Calculated properties

[DFT-PBE] NiPtGe2 [P21/m], (010) slab, 3.6 Å slab: density of states within about 0.2 eV of the Fermi level = 0.500 states/eV per atom
[optB88-vdW] ordered W0.5Mo0.5Si2 [C2/m], (100) slab, 7.9 Å slab: density of states within about 0.2 eV of the Fermi level = 0.506 states/eV per atom
[vdW-DF-cx] Pt2Al3 [P-3m1], (10-10) surface, 7.3 Å film: density of states within about 0.2 eV of the Fermi level = 0.264 states/eV per atom
[DFT-r2SCAN] PtAs2 [P-3m1]: density of states within about 0.2 eV of the Fermi level = 0.414 states/eV per atom, mean Fermi velocity = 10.58 10⁵ m/s